Computed values

According to HSE, C_O-H complex near the a-SiO₂/a-InGaZnO₄ interface (6.4 angstroms inside the InGaZnO₄ (amorphous) from interface 2) (remark: one site in one model; its depth differs with its charge; this method missed its lab check) has an isotropic HFCC (17O) of the atom with the largest spin population, charge state +6 of -35.8 MHz.